{"formula": "ThIrAs", "sg": "Pnma", "case": "no spin", "xc": "DFT-PBE", "ρ_calc [g/cc]": 12.97, "E_coh [eV atom⁻¹]": 6.59, "DOS(EF) [per eV per atom]": 0.24}
{"formula": "β-AlGaO3", "xc": "DFT-r2SCAN", "ρ_calc [g/cc]": 4.89, "energy relative to competing phases [meV atom⁻¹]": 2, "E_coh [eV atom⁻¹]": 5.69}
{"formula": "As3MoRbRe2", "sg": "P21/m, monoclinic", "xc": "DFT-HSE06", "computed bandgap energy [eV]": 0.58}
{"formula": "chalcopyrite CuFeS2", "observed": "density = 4.18 g/cm³ (chalcopyrite, X-ray density)", "xc": "DFT-r2SCAN", "ρ_calc [g/cc]": 4.23, "energy relative to competing phases [meV atom⁻¹]": -64, "E_coh [eV atom⁻¹]": 4.16}
{"formula": "TiMoOBr7", "sg": "Fmm2", "xc": "DFT-PBE", "largest site-resolved magnetic moment [μ_B]": 1.23, "net magnetization [T]": 0.02, "ferromagnetic stabilization energy relative to the lowest competing magnetic order [meV per magnetic atom]": 0.0}
{"formula": "BeLiMoO3", "sg": "P63mc, hexagonal", "xc": "r2SCAN+U", "largest site-resolved magnetic moment [μ_B]": 1.08, "net magnetization [T]": 0.00, "absolute DOS spin polarization at EF [%]": 0.0, "ferromagnetic stabilization energy relative to the lowest competing magnetic order [meV per magnetic atom]": -346}
{"formula": "LiBaPO4", "sg": "P63", "xc": "DFT-r2SCAN", "enthalpy of formation [eV atom⁻¹]": -2.93}
{"formula": "BiCl3", "sg": "P21/m, monoclinic", "xc": "DD-r2SCANH with spin-orbit coupling", "lowest direct band-to-band transition energy minus band gap in DD-r2SCANH [eV]": 0.20}
{"formula": "ilmenite-type MnNiO3", "sg": "R-3, rhombohedral", "xc": "r2SCAN+rVV10", "ρ_calc [g/cc]": 5.83, "energy relative to competing phases [meV atom⁻¹]": -64, "E_coh [eV atom⁻¹]": 5.19}
{"formula": "IO6Rb5", "sg": "C2/m, monoclinic", "xc": "DFT-r2SCAN", "ρ_calc [g/cc]": 4.57, "energy relative to competing phases [meV atom⁻¹]": -80, "E_coh [eV atom⁻¹]": 3.13}
{"formula": "Li6Si2O7", "sg": "P-421m", "xc": "DFT-r2SCAN", "computed bandgap energy [eV]": 5.59}
{"formula": "Fe2IrTcO8", "sg": "Imm2", "xc": "DFT-r2SCAN", "enthalpy of formation [eV atom⁻¹]": -1.40}